Calculated properties

At the r2SCAN+rVV10 with HSE06 band edges level, substitutional gallium on the antimony site (Ga_{Sb}) in BiSbTe3 (P2/m, #10) (ordered phase of the alloy) (remark: an unsure finite-size correction; a charge may not be stable; a lower state may be missing; spin-orbit coupling matters here, and is left out; this method missed its lab check) shows a (0/-2) CTL above the VBM of 0.40 eV and a (0/-2) CTL below the CBM of 0.20 eV.